Calculated properties

| Compound | Symmetry | System | Functional | Result |
|---|---|---|---|---|
| Fe2PtPd | Pmmm | (110) surface, 8.8 Å film | DFT-PBE | magnetic moment 1.69 μB per atom |
| NbMo2CN2 | P3m1 | F dopant on a C site, 1 out of 4 | DFT-r2SCAN | substitution energy 0.38 eV |